According to DFT-r2SCAN, MgLiF3 (R3c, rhombohedral) has a volumetric mass density of 2.97 g/cc, an energy relative to competing phases of 13 meV atom⁻¹ and an E_coh of 4.74 eV/atom.
According to r2SCAN+rVV10, TlPb2Cl7 (C2/m) has a volumetric mass density of 5.30 g/cc, an energy relative to competing phases of 10 meV atom⁻¹ and an E_coh of 3.02 eV/atom.